| Crystal | Symmetry | Method | Remark | Electron effective mass [m_0] |
|---|---|---|---|---|
| tetragonal AgAl₃P₂Se₂ | P4̄m2 | r2SCAN | - | 0.40 |
| K3In2Br5 | I4/mmm | r2SCAN | - | 0.36 |
| monoclinic Na₂TeBr₄I₂ | C2/m | r2SCAN | - | 0.78 |
| rhombohedral Al₃ScO₆ | R3̄ | r2SCAN | - | 0.48 |
| Cd2Mg4S5O | Cm | PBEsol | - | 0.21 |
| Sr2CuO2Cl | R-3m | LDA | doubtful | 0.64 |
| Li2AcBSe4 | I-42m | AK13 | - | 0.50 |
| hexagonal KSrSb | P6₃/mmc | PBEsol | doubtful | 0.30 |
| RbBeCl3 | Cmc21 | r2SCAN | - | 0.46 |
| Be3MgS2Se2 | R3m | r2SCAN | - | 0.39 |
| triclinic Hf₃ZrO₈ | P1 | r2SCAN | - | 1.48 |
| cubic VIrSi | F4̄3m | r2SCAN | - | 0.38 |